First-principles data

Compound & Case & Method & Remark & Result \\
\hline
surface reaction MoCl$_4$(ads) → MoCl$_3$(ads) + Cl(ads) on the Mo/N-terminated (001) plane of β-Mo$_2$N & - & harmonic transition-state theory on optB88-vdW//rev-vdW-DF2 & the same calculation in rev-vdW-DF2 missed its lab check on barriers; it probably has a faster way to split & log10 k$_f$(200 °C) in s⁻¹ 5.7; log10 k$_f$(300 °C) in s⁻¹ 6.9; log10 k$_f$(400 °C) in s⁻¹ 7.8; 300 °C reverse rate constant per site at unit coverages, log10(k/s⁻¹) 8.8; log10 of the probability of reaction per surface impingement from the gas at 300 °C 0.0 \\
non-crystalline InGaZnO$_4$ & O atom (bonded to 2 In and 2 Zn; 2.70 Å from the defect) at an O vacancy (charge 0; the missing O was bonded to 3 In and 1 Zn; nearest metals In at 1.7 Å, Zn at 1.7 Å, In at 2.3 Å, In at 2.6 Å and Ga at 3.6 Å) & r2SCAN & such values missed their lab check; a learned potential made the glass; the sign means little, as η is near 1 & oxygen-17 quadrupolar coupling C_Q 2.18 MHz; EFG tensor asymmetry 0.90 \\
SiHClI⁻ + H dissociation channel of electron attachment to an isolated SiH$_2$ClI molecule & - & r²SCAN-D4//ωB97X-D3(BJ) & not checked against measurements & thermodynamic energy threshold E$_{thr}$ at 0 K 1.18 eV \\
sapphire (alumina) & F-H pair (F$_{\mathrm{O}}$–H$_{\mathrm{i}}$), charge -2, C1 symmetry, local vibrational mode: the 2nd highest of 3, a bend or wag of H across its bonds to Al and Al & r2SCAN & - & mode kinetic energy fraction on the defect H 0.94; inclination to the c axis of the motion of the hydrogen atom in the defect 86 degrees \\
palladium–tungsten neutral-atom pair in isolation & lowest-energy state found, zero impact parameter, as a function of c.m. collision energy & scalar-relativistic LDA & not checked against measurements; lacks spin-orbit coupling, which matters here & internuclear separation at closest approach for E = 1 eV 1.773 Å; internuclear separation at closest approach for E = 3 eV 1.712 Å; internuclear separation at closest approach for E = 10 eV 1.580 Å; internuclear separation at closest approach for E = 30 eV 1.400 Å; internuclear separation at closest approach for E = 100 eV 1.169 Å \\
Rh growth on Rh(111) by thermal ALD with alternating pulses of Rh(acac)3 and N$_2$H$_4$ & doses: 10 Pa for 2 s then 100 Pa for 10 s, with 5 s purges, acac: acetylacetonate & a mean-field microkinetic model on optB88-vdW//rev-vdW-DF2 (worse than guessing on published processes) & this model missed its lab check; the model has no sink for the precursor's carbon, so any that stays limits growth; self-limited growth & net growth per cycle (GPC) of Rh at 300 °C 0.94 atoms/nm²; net growth per cycle (GPC) of Rh at 400 °C 0.92 atoms/nm² \\
W on Mo's site beside an adatom of H in free-standing monolayer 2H-MoSe2 & - & r²SCAN+rVV10 + spin-orbit coupling & the same atoms are lower as another defect; such values missed their lab check & donor level (0/+) above E$_v$ 0.61 eV; donor level (0/+) below E$_c$ 0.85 eV; Fermi-level position of the +1/0 charge-state transition, with the vacuum level as zero -4.87 eV; acceptor level (-/0) above E$_v$ 1.43 eV; acceptor level (-/0) below E$_c$ 0.03 eV; Fermi-level position of the 0/-1 charge-state transition, with the vacuum level as zero -4.05 eV \\
gas-phase reaction Al(CH3CH(CH2)CH3)Br2 → Al(CH3CHCH2)Br2 + CH3 & - & r²SCAN+rVV10//PBE0-D3(BJ) & not checked against measurements & Δ$_r$H(298 K) 290.8 kJ/mol \\
perovskite-structured PbTiO$_3$ & Cm phase under -1% (001) epitaxial strain & PBEsol & not checked against measurements; functionals give different space groups & calculated band-gap energy 2.10 eV \\
uncovered (0001) face of ruthenium & surface Ru atom (bonded to 9 Ru, and to S of the adsorbate; level with the adsorbate-free surface's top heavy atom; one of 2 alike) beside reacted SOCl2 (split into OS (on Ru) and 2 × Cl (on Ru)), areal coverage of 0.99 per square nanometer & r²SCAN on r²SCAN+rVV10 geometries & other products may be lower & Q$_{Bader}$ of Ru (ground state) 0.05 e; Ru Bader charge (core-hole state, incl. hole charge) -0.25 e \\
perovskite-type SrTiO$_3$ in which barium replaces 1 of the strontium atoms in 4 formula units & (111) layer, in-plane strain ε$_{xx}$ = ε$_{yy}$ = -2%, Pm space group & HSE06 on r²SCAN+rVV10 geometries & not checked against measurements; for one orientation of the dopants & calculated band-gap energy 3.38 eV \\
AlCl3 adsorbed on GaN(10-10), with one OH on each top Ga and one H on each top N & coverage 1.01 per nm², intact & r²SCAN+rVV10 & not checked against measurements; at best metastable, as a reacted form is lower in r2SCAN+rVV10 & adsorption energy relative to ½ Al$_2$Cl$_6$ -1.71 eV \\